DFT results

In3GaSe3S [R3m], +1.5% shear strain between [1-100] and [0001] / r2SCAN+D4 / theoretical minimum vertical band gap: 0.910 eV
Al5PSb4 [I-4, tetragonal], constrained to the Ga5PSb4 lattice / B3PW91 / theoretical minimum vertical band gap: 2.566 eV
CdSnP2 chalcopyrite / HISS / theoretical minimum vertical band gap: 1.670 eV [experiment: band gap = 1.2 eV]
AlBNP [P3m1, trigonal], -0.75% (0001) biaxial strain / HSE12s / theoretical minimum vertical band gap: 2.265 eV
YPb2BiO6 (yttrium lead bismuth oxide) [C2/m, monoclinic] / HSE / theoretical minimum vertical band gap: 2.826 eV
MgBeHg2Te4 (magnesium beryllium mercury telluride) [I-42m, tetragonal] / r²SCAN / theoretical minimum vertical band gap: 1.012 eV
half-Heusler HfPdSn, +2.4% (111) biaxial strain / revM11 / theoretical minimum vertical band gap: 5.629 eV
Sr2In2O5 (strontium indium oxide) [I-42m, tetragonal] / GGA-PBEsol / theoretical minimum vertical band gap: 1.665 eV